{"formula": "(N₂)_i in amorphous In–Ga–Zn–O (In:Ga:Zn = 4:1:1)", "case": "EF = E_CBM, with respect to N₂(g), site bordering a void, geometry at charge 0: N₂ molecule, one N with d(N–In) = 2.41 Å, the other without metal bonds", "xc": "HISS", "remark": "a learned potential made the glass; not checked against measurements; without dispersion; one site in one model", "defect formation energy, q = 0 [eV]": 0.80}
{"formula": "wurtzite AlN doped with O (6.25% of anion sites), charge-compensated by cation vacancies (2.08% of cation sites)", "case": "(0001) film, ε_biaxial = -3%, Al₄₇N₄₅O₃ per cell", "xc": "r2SCAN+rVV10", "remark": "not checked against measurements", "lattice constant a [Å]": 3.011, "unit-cell dimension along the c axis [Å]": 5.042}
{"formula": "Si(100)-2×1:Cl, with a single Cl on every dimer atom", "case": "reaction AsH3 → AsH2* + H* (opening one of the surface's Si-Si bonds), 1.18 nm² surface unit cell, gas-phase pressure of 10 Pa", "xc": "transition-state theory on rev-vdW-DF2//r2SCAN+rVV10", "remark": "this method missed its lab check on sticking probabilities; with estimated vibrations", "base-10 logarithm of the unimolecular rate constant from the adsorbed state in s⁻¹ at 250 °C": -7.5}
{"formula": "amorphous SiO2 with 4.1 OH per nm²", "case": "etch step (*O)SiF3 + H2O(g) → *OH + SiF3(OH)(g) (H2O breaking the last Si-O back bond; once the site has reacted with 2 HF), at a site where one Si atom starts bonded to F at 1.56, F at 1.57, F at 1.57, O at 1.60 Å, 1.45 nm² cell", "xc": "transition-state theory on ωB97M-V//r2SCAN+rVV10", "remark": "r2SCAN+rVV10 missed its lab check on barriers; one patch of a glass that a learned potential made; one site of one small amorphous model; the surface is metastable, as it has a lower form", "log10 of the rate in s⁻¹ at which a free site reacts over the barrier with the gas at 1 Torr, 25 °C": -11.0, "log10 of the rate in s⁻¹ at which a free site reacts over the barrier with the gas at 1 Torr, 250 °C": -5.9, "log10 of the rate in s⁻¹ at which a free site reacts over the barrier with the gas at 1 Torr, 600 °C": -3.0, "log10 k (k in s⁻¹) at 25 °C, starting from the adsorbed state": -6.0, "log10 k (k in s⁻¹) at 250 °C, starting from the adsorbed state": 2.1, "log10 k (k in s⁻¹) at 600 °C, starting from the adsorbed state": 6.4}